We ran r2SCAN on monoclinic NiRu$_{2}$Ir$_{3}$ (C2/m, #12) and found that its mean interband ε2 from 800 to 2500 nm is 114. When trigonal La$_{3}$PSe$_{2}$ (P$\bar{3}$m1, #164) is calculated with r²SCAN+rVV10, the mean interband ε2 from 800 to 2500 nm is 0.58. We ran r2SCAN on La3Cu4Ge4 (Immm) and found that its mean interband ε2 from 800 to 2500 nm is 26. We ran r2SCAN on hexagonal InNb$_{4}$S$_{8}$ (P6$_{3}$/mmc, #194) and found that its mean interband ε2 from 800 to 2500 nm is 6.2. When Lu5Ge3O (P63/mcm) is calculated with r2SCAN, the mean interband ε2 from 800 to 2500 nm is 21. We ran r2SCAN on Zr9Ni2P4 (P4/mbm) and found that its mean interband ε2 from 800 to 2500 nm is 37. We ran r2SCAN on orthorhombic La$_{2}$Rh$_{2}$Zn (Immm, #71) and found that its mean interband ε2 from 800 to 2500 nm is 26. We ran r2SCAN on trigonal SrLaPd$_{2}$As$_{2}$ (P$\bar{3}$m1, #164) and found that its mean interband ε2 from 800 to 2500 nm is 11. When tetragonal TaNb$_{2}$Si$_{2}$ (P4/mbm, #127) is calculated with r2SCAN, the mean interband ε2 from 800 to 2500 nm is 37. We ran r2SCAN on trigonal Ti$_{7}$Ga$_{2}$ (P$\bar{3}$m1, #164) and found that its mean interband ε2 from 800 to 2500 nm is 38. When hexagonal Sc$_{3}$RhPd$_{2}$Sn$_{3}$ (P$\bar{6}$2m, #189) is calculated with r2SCAN, the mean interband ε2 from 800 to 2500 nm is 14. We ran r2SCAN on ZrRh6Ga5 (Cmmm) and found that its mean interband ε2 from 800 to 2500 nm is 25. We ran r2SCAN on SrCuAs2 (Cmcm) and found that its mean interband ε2 from 800 to 2500 nm is 8.8. When MgPd5Ga2 (I4/mmm) is calculated with r2SCAN, the mean interband ε2 from 800 to 2500 nm is 57. We ran r2SCAN on DyAlGe (Cmcm) and found that its mean interband ε2 from 800 to 2500 nm is 24. When tetragonal CrRh$_{2}$Ir$_{5}$ (I4/mmm, #139) is calculated with r2SCAN, the mean interband ε2 from 800 to 2500 nm is 73.